Simulation summary

half-Heusler TaFeSb was studied in DFT-PBEsol, where its electron effective mass m* equals 0.34 m_0.
Within DFT (r2SCAN), Sr₂Ca₂Mg₂SbAsP₂ [Cm] is found to have an electron effective mass m* of 0.35 m_0.
Within vdW-DF3-opt1, Sr₃Mg₂Cu₂As₄ [P-3m1] is found to have an electron effective mass m* of 0.64 m_0.
Within revTPSS, Rb2KTlI4 [P2/m] (remark: doubtful) is found to have an electron effective mass m* of 0.54 m_0.
NaCa₂PO [P4/mmm] was studied in SOGGA, where its electron effective mass m* equals 0.23 m_0.
BaSbO₃ [R-3] was studied in DFT-PBEsol, where its electron effective mass m* equals 0.29 m_0.
AgAuAl₂S₄ [I-4] was studied in N12, where its electron effective mass m* equals 0.23 m_0.
Within DFT (r2SCAN), Sc2InAlN4 [R-3m] is found to have an electron effective mass m* of 0.55 m_0.